Computed values

HSE gives Be_{Mg} in rutile magnesium fluoride [P4₂/mnm] a nearest-neighbour distance dNN of Be (neighbour: F), charge +1 of 1.56 Å and a Δr(Be) from the lattice site, q = +1 of 0.40 Å.